When ordered SrCd0.5Zn1.5P2 in Pm is calculated with r²SCAN, the average effective mass of the heavier carrier is 0.40 mₑ. We ran r²SCAN+rVV10 on Ba2InSbSe5 in Cmc2_1 and found that its average effective mass of the heavier carrier is 0.68 mₑ. We ran r²SCAN+rVV10 on ZnGeSbP in Pna2_1 and found that its average effective mass of the heavier carrier is 0.54 mₑ. When the barium hafnium selenide BaHfSe3 in Pnma is calculated with r²SCAN+rVV10, the average effective mass of the heavier carrier is 0.63 mₑ. We ran r²SCAN on silver antimony disulfide in C2 and found that its average effective mass of the heavier carrier is 0.63 mₑ. We ran r²SCAN+rVV10 on the strontium gallium niobium oxide Sr2GaNbO6 in R-3m and found that its average effective mass of the heavier carrier is 2.18 mₑ and its ⟨m*⟩(heavier carrier)/⟨m*⟩(lighter carrier) is 2.38. When Sr5Mg6Hg4P10 in C2/m is calculated with r²SCAN, the average effective mass of the heavier carrier is 0.39 mₑ. We ran r²SCAN+rVV10 on SrBeI4 in I41/a and found that its average effective mass of the heavier carrier is 1.86 mₑ and its ⟨m*⟩(heavier carrier)/⟨m*⟩(lighter carrier) is 2.73.